Q: What does HSE06 give for a Co substitutional on Rh in RhPtGe (F-43m) (1 of 8 replaced)?
A: The substitutional energy is 1.81 eV.

Q: What does vdW-DF3-opt1 give for a Ca substitutional on Pd in delafossite PdCoO2 (1 of 7 replaced) (remark: doubtful: it includes the strain energy of another functional's geometry)?
A: The substitutional energy is -2.78 eV.

Task: estimate the PBEsol result for an In substitutional on Pb (site 1 of 2) in PbCdSe2 (C2/m) (1 of 12 replaced).
Answer: substitutional energy 0.38 eV

Q: What does rev-vdW-DF2 give for a Zn substitutional on Ga in Ti4GaC2S (P-6m2) (1 of 4 replaced) (remark: doubtful: it includes the strain energy of another functional's geometry)?
A: The substitutional energy is 0.89 eV.

Q: What does HSE06 give for Zn substituting for Ag in Ag2V3S6Te (P-62m) (1 in 6)?
A: The substitutional energy is -0.39 eV.

Task: estimate the r2SCAN+rVV10 result for Mn substituting for Os (site 2 of 2) in OsSi2 (Cmce) (1 in 8) (remark: doubtful: it includes the strain energy of another functional's geometry).
Answer: substitutional energy 0.77 eV

Q: What does r²SCAN give for a Cr substitutional on W in W4Mo5 (I4/mmm) (1 of 12 replaced)?
A: The substitutional energy is 0.62 eV.

Task: estimate the HSE06 result for a Si substitutional on Al (next to 6 Al and 6 Ta) in TiTa5Al2C4 (P3m1) (1 of 8 replaced).
Answer: substitutional energy 0.50 eV

Task: estimate the HSE06+D3(BJ) result for Al substituting for Ta (site 1 of 2) in 4Hb-TaS2 (P63/mmc) (1 in 12).
Answer: substitutional energy 0.94 eV

Task: estimate the r²SCAN result for a P substitutional on S (3-fold site) in Ag2Cr2SiS6 (C2/m) (1 of 18 replaced) (remark: not the ground state).
Answer: substitutional energy 1.90 eV

Task: estimate the MACE-MPA-0 (machine-learned potential) result for a Bi substitutional on Te (site 2 of 3) in ordered W0.25Mo0.75Se1.25Te0.75 (Pm) (1 of 6 replaced) (remark: doubtful: it includes the strain energy of another functional's geometry).
Answer: substitutional energy 1.01 eV

Q: What does OFR2 give for Ti substituting for W in HfNb3WC5 (R3m) (1 in 4) (remark: doubtful: it includes the strain energy of another functional's geometry)?
A: The substitutional energy is -2.93 eV.

Q: What does PBEsol give for a Ca substitutional on La (14-fold site) in La5AgPb3 (P63/mcm) (1 of 20 replaced)?
A: The substitutional energy is -0.05 eV.

Q: What does PET-OMat-S (machine-learned potential) give for In substituting for Mg (13-fold site) in Mg6PtGa2 (P31m) (1 in 36)?
A: The substitutional energy is 0.22 eV.

Q: What does r²SCAN give for a Ge substitutional on Mg in magnesium aluminate (I41/amd) (1 of 4 replaced)?
A: The substitutional energy is 6.24 eV.

Task: estimate the r2SCAN+SOC result for a Ge substitutional on Si (site 1 of 2) in Hf2NiSi3 (Fmmm) (1 of 18 replaced) (remark: doubtful: it includes the strain energy of another functional's geometry).
Answer: substitutional energy 0.66 eV